SiTeI in C2/m / r2SCAN+rVV10 / effective mass of electrons 0.24 mₑ